Computed values

| Formula | Symmetry | Functional | Computed E_g [eV] |
|---|---|---|---|
| Ca2Ag4InAl3 | P-4m2 | r²SCAN | 0.0 |